Calculated properties

r2SCAN run on Zr2BiSb2 [P4/mbm] finished: electric field gradient (EFG) Vzz at zirconium nuclei = 4.89 ×10²¹ V/m², EFG asymmetry parameter η at the Zr site = 0.82, modulus of the zirconium nuclear quadrupole coupling e²Qq/h = 20.8 MHz, highest NQR transition frequency for Zr = 5.67 MHz, electric field gradient (EFG) Vzz at bismuth nuclei = 77.3 ×10²¹ V/m², EFG asymmetry parameter η at the Bi site = 0.00